Calculated properties

GGA-PBEsol gives monoclinic Te₃SeO₈ (space group C2) (remark: doubtful: the cell and its end members may not have kept one structure) a ΔH_mix relative to TeO₂ (P41212) and SeO₂ (P41212) of 2.52 meV per atom.
r2SCAN meta-GGA gives orthorhombic TeSeO₄ (space group C222₁) (remark: doubtful: the cell and its end members may not have kept one structure) a ΔH_mix relative to TeO₂ (P41212) and SeO₂ (P41212) of 15.45 meV per atom.
r2SCAN meta-GGA gives monoclinic TeSe₃O₈ (space group C2) (remark: doubtful: the cell and its end members may not have kept one structure) a ΔH_mix relative to TeO₂ (P41212) and SeO₂ (P41212) of -11.15 meV per atom.